Simulation summary

[RPBE] single Ti adatom on bare TiN(111), ending in Ti, unreacted with the surface (remark: the same calculation in r2SCAN+rVV10 missed its lab check; the program warned about an electronic state; the slab's magnetism may be an artefact): adsorption energy relative to the isolated gas-phase atom (positive = exothermic) = 4.20 eV
[rev-vdW-DF2] single Mo adatom on chlorinated monoclinic HfO2(-111), with 2.3 terminal Cl and 6.9 bridging Cl per nm², including any reaction with the surface (remark: the same calculation in r2SCAN+rVV10 missed its lab check; it reacts with the surface, and a lower structure may well be missing): adsorption energy relative to the isolated gas-phase atom (positive = exothermic) = 2.43 eV